Simulation summary

* Mg2YPt2 (I4/mmm): HSE06 volume 19.9 A^3/atom
* Ir2Cu2Pd (R-3m): LDA volume 12.9 A^3/atom
* Ti3PbB (Pm-3m): PET-OMat-S (machine-learned potential) bulk modulus B<sub>0</sub> 126 GPa
* CuAl (Pm-3m), (001) biaxial strain, ε = +0.8%: EAM (force field) lowest optical phonon frequency at Γ (imaginary shown as negative) 382.2 cm^-1